Calculated properties

Task: estimate the r2SCAN+rVV10 with HSE06 band edges result for cubic zinc selenide (110) on top of orthorhombic antimony trisulfide (100).
Answer: VBO (ZnSe − Sb2S3) 0.572 eV and CBO (ZnSe − Sb2S3) 1.13 eV

Q: What does r2SCAN+rVV10 with HSE06 band edges give for rhombohedral RbLuS2 (10-11) on top of cubic silicon (100), lattice match 2?
A: The VBO (RbLuS2 − Si) is -1.51 eV and the CBO (RbLuS2 − Si) is 0.604 eV.

Task: estimate the r2SCAN+rVV10 with HSE06 band edges result for P42/mnm MgSb2O6(101) on R-3c Al2O3(01-12).
Answer: VBO (MgSb2O6 − Al2O3) 0.324 eV and CBO (MgSb2O6 − Al2O3) -4.60 eV

Q: What does r2SCAN+rVV10 give for a cubic calcium telluride (100)/cubic strontium titanate (100) junction?
A: The work of separation is 0.631 J/m2, the smallest cross-interface atomic separation is 2.47 Å and the interface dipole potential step ΔV is 0.658 eV.